Computed values

| formula | space group | case | method | remark | E_vac − E_F [eV] | experiment |
|---|---|---|---|---|---|---|
| Al1 Cu1(001) | C2/m, monoclinic | film thickness 13.0 Å | r2SCAN meta-GGA | - | 4.5 | - |
| MgCuAl2 | Cmcm | (010) surface, 9.2 Å film | r2SCAN meta-GGA | - | 3.6 | - |
| RbZrFeAs2 | I-4m2 | (100) surface, 4.2 Å film | DFT (PBEsol) | - | 3.4 | - |
| bcc Fe(110) | - | film thickness 5.9 Å | DFT (PBE) | - | 4.7 | work function 5 eV (single crystal, (110) face, clean surface) |
| SiGeC2 | P4/mmm | (110) surface, 6.4 Å film | DFT (PBEsol) | - | 4.5 | - |
| Zr2N | P42/mnm | (100) surface, 5.4 Å film | r2SCAN meta-GGA | - | 3.5 | - |
| GaTe | - | neutral Te-on-Ga antisite in a sheet, 36-atom cell | r2SCAN+D3(BJ) | doubtful | 5.0 | - |
| Hg1 Se1 Sn1 Te1 | R3m, rhombohedral | ultrathin sheet, 2 monolayers | PBEsol+D3 | doubtful | 4.6 | - |